crystal  symmetry  case  theory  remark  result
α-alumina  #167  pair made of a vacant Al site and a Zn atom occupying an Al lattice site, charge -1, spin 3/2, about C1 symmetry, nucleus: O with 3 Al at 1.87 to 1.93 Å, 3.26 Å from the atom with the most spin  HSE06  the ground state is unsure  isotropic ¹⁷O hyperfine coupling a -16.4 MHz; axial ¹⁷O hyperfine coupling b (A∥ = a + 2b) -40.6 MHz; quadrupole coupling eQVzz/h of ¹⁷O -13.1 MHz; field-gradient asymmetry η 0.20; net spin on the atom (in its Voronoi cell) 0.781 electrons; net s spin on the atom (in its PAW sphere) 0.012 electrons
rutile tin dioxide  #136  Re atom occupying a Sn lattice site, charge +2, spin 1/2, about D2h symmetry, nucleus: O with 1 Re at 1.94 Å and 2 Sn at 2.14 to 2.17 Å, 1.94 Å from the atom with the most spin, mean of 4 alike  DD-PBE0 on HSE06 geometries  -  isotropic ¹⁷O hyperfine coupling a -0.53 MHz; axial ¹⁷O hyperfine coupling b (A∥ = a + 2b) -5.81 MHz; quadrupole coupling eQVzz/h of ¹⁷O 3.43 MHz; net spin on the atom (in its Voronoi cell) 0.035 electrons
HfO2  Pca21  F on O's site next to Sr on Hf's site, charge 0, spin 1/2, on the O site with 3 Hf at a mean 2.10 Å, about C1 symmetry, nucleus: O with 3 Hf at 2.03 to 2.14 Å, 4.54 Å from the atom with the most spin  DD-PBE0 on HSE06 geometries  this charge is never the stable one; the electron may be partly the host's own  isotropic ¹⁷O hyperfine coupling a -2.31 MHz; axial ¹⁷O hyperfine coupling b (A∥ = a + 2b) -2.76 MHz; quadrupole coupling eQVzz/h of ¹⁷O 1.52 MHz; net spin on the atom (in its Voronoi cell) 0.015 electrons
β-gallium oxide  -  pair made of a Ga self-interstitial and a N atom occupying an O lattice site, charge +1, spin 1/2, on the O site with 3 Ga at a mean 1.87 Å, about Cs symmetry, nucleus: O with 3 Ga at 1.81 to 1.94 Å, 4.41 Å from the atom with the most spin, mean of 4 alike  r2SCAN on HSE06 geometries  this charge is never the stable one; in a test radical the isotropic part was over 25% off the all-electron value  isotropic ¹⁷O hyperfine coupling a -6.29 MHz; axial ¹⁷O hyperfine coupling b (A∥ = a + 2b) -0.39 MHz
hafnon (hafnium silicate)  -  Fe atom occupying a Hf lattice site, charge 0, spin 3, about C1 symmetry, nucleus: O with 1 Si at 1.62 Å, 1 Hf at 2.10 Å and 1 Fe at 2.12 Å, 2.12 Å from the atom with the most spin, mean of 2 alike  r2SCAN on HSE06 geometries  the ground state is unsure; in a test radical the isotropic part was over 25% off the all-electron value  isotropic ¹⁷O hyperfine coupling a -9.27 MHz; axial ¹⁷O hyperfine coupling b (A∥ = a + 2b) -3.18 MHz
ordered Hf₀.₅Zr₀.₅O₂  #7  pair made of a W atom occupying a Hf lattice site and an Al atom occupying a Zr lattice site, polar orthorhombic phase, Hf and Zr in alternate (001) planes, charge -3, spin 1, about C1 symmetry, nucleus: O with 1 Hf at 2.03 Å, 1 Zr at 2.08 Å and 1 W at 2.10 Å, 2.1 Å from the atom with the most spin  r2SCAN on HSE06 geometries  in a test radical the isotropic part was over 25% off the all-electron value  isotropic ¹⁷O hyperfine coupling a -1.04 MHz; axial ¹⁷O hyperfine coupling b (A∥ = a + 2b) 2.05 MHz
monoclinic ZrO2  P21/c  Au on Zr's site, charge 0, spin 1/2, about C1 symmetry, nucleus: O with 3 Zr at 2.08 to 2.18 Å and 1 O at 2.38 Å, 2.38 Å from the atom with the most spin  PBEsol on HSE06 geometries  this charge is never the stable one  isotropic ¹⁷O hyperfine coupling a -24.7 MHz; axial ¹⁷O hyperfine coupling b (A∥ = a + 2b) -35.9 MHz; quadrupole coupling eQVzz/h of ¹⁷O -3.38 MHz; net spin on the atom (in its Voronoi cell) 0.232 electrons
InGaZnO4  P2/m  N on O's site next to a vacancy of In, Ga and Zn ordered in rows, charge +1, spin 1/2, on the In site with 6 O at a mean 2.19 Å and the O site with 1 Ga and 3 In at a mean 2.15 Å, about C1 symmetry, nucleus: O with 1 N at 1.38 Å, 1 Ga at 2.11 Å and 2 In at 2.42 to 2.44 Å, 1.38 Å from the atom with the most spin  DD-PBE0 on HSE06 geometries  -  isotropic ¹⁷O hyperfine coupling a -11.7 MHz; axial ¹⁷O hyperfine coupling b (A∥ = a + 2b) -19.5 MHz; quadrupole coupling eQVzz/h of ¹⁷O -10.8 MHz; net spin on the atom (in its Voronoi cell) 0.103 electrons